{"formula": "amorphous InGaZnO4 (cooled at 3 K/ps)", "case": "O atom (bonded to 3 In and 1 Ga; 3.25 Å from the defect) at an O vacancy holding one H (charge +1; as H on metal; the missing O was bonded to 2 In and 1 Ga; nearest metals Ga at 1.9 Å, In at 2.0 Å, In at 2.4 Å, Ga at 3.3 Å and Zn at 3.4 Å)", "xc": "r2SCAN", "remark": "not checked against measurements; a learned potential made the glass; without the cell's charged background, about 0.2 eV higher per unit of positive charge; with the core hole its sign may differ", "O 1s binding energy shift in the initial-state approximation, relative to the O mean in the pristine film [eV]": 0.29, "initial-state contribution to the O 1s binding energy shift, referenced to the same atom with no defect present [eV]": 0.08}
{"formula": "gas-phase dissociative electron attachment e⁻ + MoO(acac) → MoO⁻ + acac", "case": "acac: acetylacetonato", "xc": "r2SCAN-D4//ωB97X-D3(BJ)", "remark": "not checked against measurements; a ground state's spin is unsure", "thermodynamic threshold energy at 0 K [eV]": 4.14}
{"formula": "Cl atom elimination from TiH3Cl upon gas-phase electron capture to leave the TiH3⁻ anion", "xc": "B2GP-PLYP-D3(BJ)//ωB97X-D3(BJ)", "remark": "not checked against measurements", "thermodynamic threshold energy at 0 K [eV]": 3.41}
{"formula": "Si2H6 adsorbed on Si-terminated CoSi2(111) precovered with 1.8 PF3 per nm²", "case": "1.12 nm² cell", "xc": "optB88-vdW//rev-vdW-DF2", "remark": "the same calculation in rev-vdW-DF2 missed its lab check on clean surfaces", "adsorption energy (negative values indicate binding) [eV]": -0.53, "change in adsorption energy relative to the clean surface (positive = weaker binding) [eV]": -0.11}
{"formula": "perovskite (SrHfO3)_8 cell with Al occupying 1 and Nb occupying 1 of the Hf positions", "case": "lowest arrangement found, stress-free, space group P-1, pseudocubic axes a ≤ b ≤ c", "xc": "PBEsol", "remark": "not checked against measurements", "a [angstrom]": 4.024, "cell length b [angstrom]": 4.025, "lattice parameter c [angstrom]": 4.034, "volume per formula unit [Å^3]": 65.35, "mean interoctahedral B–X–B bond angle [°]": 161.2, "largest departure of a unit-cell angle from 90° [°]": 0.1}
{"formula": "NH2N(ad) → NH2(ad) + N(ad) on β-Mo2N(001) (Mo/N-terminated)", "xc": "harmonic transition-state theory on rev-vdW-DF2", "remark": "this method missed its lab check on barriers", "log10 kf(200 °C) in s⁻¹": 11.4, "log10 kf(300 °C) in s⁻¹": 11.8, "log10 kf(400 °C) in s⁻¹": 12.0, "log10(k_rev/s⁻¹) at 300 °C, per site at unit coverages": -4.7}
{"formula": "hydrogenated amorphous silicon carbonitride (a-SiCN:H, 39 at.% H, Si36N22C28H54 cell)", "case": "reaction Si-H + H2 → Si-H + H2 of one molecule with one Si-H bond, at one 1.48 Å bond picked for a low transition state, with the attacked Si bonded to 1 H and 3 C, and the leaving H to 1 Si, before the molecule comes", "xc": "r2SCAN+rVV10", "remark": "the glass is a bond-switching model", "Bader charge on Si at the site of attack [e]": 2.70, "q_Bader(leaving H) [e]": -0.68}
{"formula": "gas-phase dissociative ionization e⁻ + BCl2(OiPr) → BCl2⁺ + OiPr + 2 e⁻", "xc": "CCSD(T)//ωB97X-D3(BJ)", "remark": "not checked against measurements", "thermodynamic threshold energy at 0 K [eV]": 13.31}
{"formula": "amorphous indium gallium zinc oxide with an atomic ratio of In:Ga:Zn = 2:2:1", "case": "Zn atom (neighbours O at 1.93, 2.02, 2.10, 2.10 and 2.21 Å; nearest metal Zn at 2.67 Å), defect-free, quenched sample 4", "xc": "r2SCAN", "remark": "not checked against measurements; a learned potential made the glass", "Zn 1s binding energy shift in the initial-state approximation, relative to the Zn mean in the pristine film [eV]": 0.01}
{"formula": "single adatom of Cu on the Ru(0001) substrate capped with one pseudomorphic Au layer", "xc": "PBEsol", "remark": "the same calculation in r2SCAN+rVV10 missed its lab check on metal adatoms; the added element's arrangement is assumed", "adsorption energy relative to the free atom (negative = bound) [eV]": -2.782}
{"formula": "tetragonal ZrSiO4 (zirconium(IV) silicate)", "sg": "I41/amd, No. 141", "case": "vacant oxygen site, charge 0, atom: Si with 3 O at 1.67 to 1.68 Å, 1.4 Å from the defect", "xc": "HSE06 ΔSCF on r2SCAN geometries", "remark": "such values missed their lab check; the frozen core may make Si's shifts 10 to 20% too large", "Si 2p core-level binding energy shift from the defect-free crystal [eV]": -1.15}
{"formula": "a-SiO2 (1.4 free OH nm⁻²)", "case": "etch step (*O)3Si(OH) + HF(g) → (*O)3SiF + H2O(g) (HF replacing OH), at the Si that starts bonded to O at 1.62, O at 1.63, O at 1.65 and O at 1.66 Å, whose 1.62 Å bond breaks, 1.45 nm² cell", "xc": "RPBE//r2SCAN+rVV10", "remark": "r2SCAN+rVV10 missed its lab check on barriers; one patch of a glass that a learned potential made; one site of one small amorphous model; the surface is metastable, as it has a lower form", "energy barrier from the adsorbed reactants to the transition state [eV]": 1.04, "ETS (relative to separated reactants) [eV]": 0.87, "reverse barrier from the adsorbed products [eV]": 0.68}